At the transition-state theory on r²SCAN+rVV10 level, the reaction O-H* + MoOF4 → O-MoOF3* + HF at a full inhibitor layer of acetic acid (bound by AcOH + OH* → C2H3O2* + H2O; 3.4 per nm²), less one molecule per cell, on OH-terminated amorphous SiO2 (4.1 OH nm⁻²) (10 Pa gas pressure, 1.45 nm² cell) (remark: not checked against measurements; one patch of a glass that a learned potential made; the slab has a lower form; with estimated vibrations) shows a log10(r_net / s⁻¹) per site at 250 °C, competing reactions neglected of -0.9, a log10(r_net / s⁻¹) per site at 400 °C, competing reactions neglected of -0.9 and a log10(r_net / s⁻¹) per site at 550 °C, competing reactions neglected of -0.8.